DFT results

tetragonal ordered AlAs0.8Sb0.2 (space group I-4) by PET-MAD-S 1.6 (machine-learned potential) (remark: without LO-TO splitting) → top zone-centre optical mode 346 cm-1
HfTa6Nb2 (space group P-3m1) by PET-OMat-S (machine-learned potential) (remark: without LO-TO splitting) → top zone-centre optical mode 180 cm-1
UCo2Ge2 (space group I4/mmm), +0.8% biaxial strain in the (001) plane by SevenNet-l3i5 (machine-learned potential) (remark: without LO-TO splitting) → top zone-centre optical mode 275 cm-1
hexagonal Ni7Si (space group P-6m2) by PET-OMat-S (machine-learned potential) (remark: without LO-TO splitting) → top zone-centre optical mode 315 cm-1
PuCoC2 (space group Amm2), +2.25% biaxial strain in the (001) plane, other dimensions held by PBEsol (remark: without LO-TO splitting) → top zone-centre optical mode 1195 cm-1
monoclinic NbW4Mo (space group C2/m) by PBEsol (remark: without LO-TO splitting) → top zone-centre optical mode 272 cm-1
B3N2P (space group Fmm2) by GFN1-xTB (tight binding) (remark: without LO-TO splitting) → top zone-centre optical mode 1296 cm-1
tetragonal Pt4NiCuGa2 (space group P4/mmm) by PET-OMat-S (machine-learned potential) (remark: without LO-TO splitting) → top zone-centre optical mode 214 cm-1
tetragonal Co3Ru2 (space group P4/mmm) by PBEsol (remark: without LO-TO splitting) → top zone-centre optical mode 265 cm-1
tetragonal ordered AlAs0.75Sb0.25 (space group P-4m2) by PBEsol (remark: without LO-TO splitting) → top zone-centre optical mode 371 cm-1
rhombohedral ordered Sc0.5Ga0.5N (space group R-3m) by PBEsol (remark: without LO-TO splitting) → top zone-centre optical mode 638 cm-1
tetragonal LaAgN (space group P4/nmm) by MACE-MPA-0 (machine-learned potential) (remark: doubtful: it relaxed to a cell whose proportions differ from the given one's by over 8%; without LO-TO splitting) → top zone-centre optical mode 477 cm-1
monoclinic BaAuN (space group C2/c) by PET-OMat-S (machine-learned potential) (remark: without LO-TO splitting) → top zone-centre optical mode 688 cm-1
CsCdTlP2 (space group C2/m) by PET-MAD-S 1.6 (machine-learned potential) (remark: without LO-TO splitting) → top zone-centre optical mode 308 cm-1
triclinic ZnGa2SSe3 (space group P1) by PET-OMat-S+D3(BJ) (machine-learned potential) (remark: without LO-TO splitting) → top zone-centre optical mode 325 cm-1
hexagonal YIrP (space group P-6m2) by PBEsol (remark: without LO-TO splitting) → top zone-centre optical mode 367 cm-1